Simulation summary

Q: What does transition-state theory on r2SCAN+rVV10 with PBEsol's prefactor give for a single In atom adsorbed at the B step edge (triangular microfacet) of Hf(0001) (remark: this method missed its lab check on barriers; the slab's magnetism may be an artefact; the prefactor is assumed, and may be tenfold off)?
A: The step-down rate per path via exchange with a step-edge atom at 25 °C is 3.5e+06 s⁻¹, the step-down rate per path via exchange with a step-edge atom at 100 °C is 5.2e+07 s⁻¹, the step-down rate per path via exchange with a step-edge atom at 250 °C is 1.1e+09 s⁻¹ and the step-down rate per path via exchange with a step-edge atom at 400 °C is 6.3e+09 s⁻¹.

Task: estimate the transition-state theory on PBEsol with r2SCAN+rVV10's prefactor result for a single Ag atom adsorbed at the B step edge (triangular microfacet) of Al(111) (remark: the same calculation in r2SCAN+rVV10 missed its lab check on barriers; the prefactor is assumed, and may be tenfold off; only a scale, as the barrier is under 3 kT).
Answer: step-down rate per path via exchange with a step-edge atom at 25 °C 2.9e+11 s⁻¹, step-down rate per path via exchange with a step-edge atom at 100 °C 3.9e+11 s⁻¹, step-down rate per path via exchange with a step-edge atom at 250 °C 5.7e+11 s⁻¹ and step-down rate per path via exchange with a step-edge atom at 400 °C 7e+11 s⁻¹